Computed values

With rev-vdW-DF2, we obtain for the reaction Ru(CH2CHCHCH2)(PhEt)* → Ru(CH2CHCCH2)(PhEt)* + H* on Ru(10-15) precovered with 11.8 H per nm² (1.69 nm² cell, PhEt: ethylbenzene) a d_TS(C-H), breaking bond of 1.71 Å, an imaginary frequency of the transition state (magnitude, rigid slab) of 582 cm^-1, a net charge on the adsorbate at the saddle point (Bader partitioning) of -0.40 e and a ΔZPE‡ (forward) of -0.18 eV.